| crystal | space group | system | theory | theoretical direct gap Eg,dir [eV] | experiment |
|---|---|---|---|---|---|
| MgZn2SeTe2(1 0 0) surface | Imm2, no. 44 | 6.4 Å thick | PBE+D4 | 1.959 | - |
| β-Si3N4 | - | - | HSE06@PBE | 6.088 | Si3N4 (γ, spinel, Fd-3m): band gap = 5.05 eV (direct) |
| InP(1 1 0) surface | - | 16.8 Å thick | HSE06@PBE | 1.468 | bulk InP (zinc-blende, F-43m): band gap = 1.29 eV |
| GeSb2S2Te2 | R3m, no. 160 | - | HSE | 1.193 | - |